DFT results

Formula  Case  Method  Remark  Result
C penetration TS at TaSi2(10-12) (Si-terminated)  1.0 × 10¹⁴ C atoms/cm², between the preferred adsorption site and the preferred site up to 2.15 Å below the surface  rev-vdW-DF2  -  wavenumber ν̃ of the lower of two localised C modes across the path in a static lattice 389 cm⁻¹; upper transverse-mode frequency of carbon in the rigid-lattice approximation 974 cm⁻¹
subsurface interstitial C under the W(110) surface  1.8 C atoms/nm², most stable site 2.15 to 4.3 Å deep  rev-vdW-DF2  -  C local vibrational mode (LVM) frequency, lowest of three, host frozen 544 cm⁻¹; C vib. freq. (fixed host, 2nd highest of 3 modes) 565 cm⁻¹; largest of the three carbon vibration frequencies in the rigid-lattice approximation 958 cm⁻¹
the transition state for diffusion of C into the Ru/Si-terminated CsCl-type RuSi(110) surface  1.4 C atoms/nm², between its most stable site on the surface and that up to 2.15 Å deep  rev-vdW-DF2  -  wavenumber ν̃ of the lower of two localised C modes across the path in a static lattice 482 cm⁻¹; upper transverse-mode frequency of carbon in the rigid-lattice approximation 768 cm⁻¹
interstitial C in the subsurface of Al/Rh-terminated RhAl(110)  C: 1.3 at./nm², strongest-binding site 2.15–4.3 Å deep  rev-vdW-DF2  -  C local vibrational mode (LVM) frequency, lowest of three, host frozen 522 cm⁻¹; C vib. freq. (fixed host, 2nd highest of 3 modes) 540 cm⁻¹; largest of the three carbon vibration frequencies in the rigid-lattice approximation 793 cm⁻¹
single C atom inserted into amorphous WSi2  in one cell, at the most stable site, with nearby atoms Si 1.96, W 2.07, W 2.09, W 2.11, W 2.11 Å away  r²SCAN  a learned potential made the glass  ν_min of the three C modes (host fixed) 598 cm⁻¹; intermediate of the three vibrational eigenfrequencies of the C atom in a static host 650 cm⁻¹; highest of the three local vibrational mode (LVM) frequencies of C in the frozen host 730 cm⁻¹
atomic carbon incorporated interstitially just below the Si-terminated (110) facet of Mo3Si  C: 1.5 at./nm², strongest-binding site 2.15–4.3 Å deep  rev-vdW-DF2  -  C local vibrational mode (LVM) frequency, lowest of three, host frozen 328 cm⁻¹; C vib. freq. (fixed host, 2nd highest of 3 modes) 404 cm⁻¹; largest of the three carbon vibration frequencies in the rigid-lattice approximation 951 cm⁻¹
the transition state for diffusion of C into the Si-terminated tetragonal WSi2(112) surface  1.2 C atoms/nm², between its most stable site on the surface and that up to 2.15 Å deep  rev-vdW-DF2  -  wavenumber ν̃ of the lower of two localised C modes across the path in a static lattice 320 cm⁻¹; upper transverse-mode frequency of carbon in the rigid-lattice approximation 769 cm⁻¹
the transition state for diffusion of C into the Rh(100) surface  1.7 C atoms/nm², between its most stable site up to 2.15 Å deep and that 2.15 to 4.3 Å deep  rev-vdW-DF2  -  wavenumber ν̃ of the lower of two localised C modes across the path in a static lattice 728 cm⁻¹; upper transverse-mode frequency of carbon in the rigid-lattice approximation 805 cm⁻¹
subsurface interstitial C under the Mo(110) surface  1.8 C atoms/nm², most stable site up to 2.15 Å deep  rev-vdW-DF2  -  C local vibrational mode (LVM) frequency, lowest of three, host frozen 494 cm⁻¹; C vib. freq. (fixed host, 2nd highest of 3 modes) 518 cm⁻¹; largest of the three carbon vibration frequencies in the rigid-lattice approximation 781 cm⁻¹
the transition state for diffusion of C into the Ni/Si-terminated NiSi(111) surface  axes b < a < c, 1.3 C atoms/nm², between its most stable site up to 2.15 Å deep and that 2.15 to 4.3 Å deep  rev-vdW-DF2  -  wavenumber ν̃ of the lower of two localised C modes across the path in a static lattice 565 cm⁻¹; upper transverse-mode frequency of carbon in the rigid-lattice approximation 716 cm⁻¹
atomic C adsorbate on the CoSi2 (110) facet terminated by both Co and Si  1.2 carbon atoms per square nanometre, energetically most favourable site  rev-vdW-DF2  -  C local vibrational mode (LVM) frequency, lowest of three, host frozen 442 cm⁻¹; C vib. freq. (fixed host, 2nd highest of 3 modes) 514 cm⁻¹; largest of the three carbon vibration frequencies in the rigid-lattice approximation 792 cm⁻¹